Computed values

At the r²SCAN+rVV10 level, a metal-ferroelectric-metal stack of (001)-oriented P4mm PbTiO3 and Pt(001) electrodes at zero bias (13 cation planes thick, ending in TiO2, fcc Pt strained to fit the film, abrupt single-domain model, planes counted from the interface that the polarization points away from) (remark: not checked against measurements) shows an avg. cation Bader charge, cation plane no. 13 of 2.12 e.
At the r²SCAN+rVV10 level, a shorted PbTiO3 FeCAP (P4mm phase, (001) orientation) with SrO-terminated SrRuO3(001) on both sides (17 cation planes thick, ending in TiO2, at -2% biaxial strain, cubic perovskite SrRuO3 strained to fit the film, abrupt single-domain model, planes counted from the interface that the polarization points away from) (remark: not checked against measurements) shows an avg. cation Bader charge, cation plane no. 13 of 2.30 e, an avg. cation Bader charge, cation plane no. 14 of 1.43 e, an avg. cation Bader charge, cation plane no. 15 of 2.29 e, an avg. cation Bader charge, cation plane no. 16 of 1.43 e and an avg. cation Bader charge, cation plane no. 17 of 2.26 e.
At the r²SCAN+rVV10 level, a shorted capacitor of tetragonal (P4mm) BaTiO3 (001) between RuO2-ended SrRuO3(001) electrodes (17 cation planes thick, ending in BaO, cubic perovskite SrRuO3 strained to fit the film, abrupt single-domain model, with Pb in place of all the outermost cations at its top interface, polarized away from the top interface, planes counted from the interface that the polarization points away from) (remark: not checked against measurements) shows an avg. cation Bader charge, cation plane no. 13 of 1.56 e, an avg. cation Bader charge, cation plane no. 14 of 2.30 e, an avg. cation Bader charge, cation plane no. 15 of 1.56 e, an avg. cation Bader charge, cation plane no. 16 of 2.28 e and an avg. cation Bader charge, cation plane no. 17 of 1.56 e.
At the r²SCAN+rVV10 level, a metal-ferroelectric-metal stack of (001)-oriented P4mm BaTiO3 and Pt(001) electrodes at zero bias (13 cation planes thick, ending in BaO, fcc Pt strained to fit the film, abrupt single-domain model, planes counted from the interface that the polarization points away from) (remark: not checked against measurements) shows an avg. cation Bader charge, cation plane no. 13 of 1.54 e.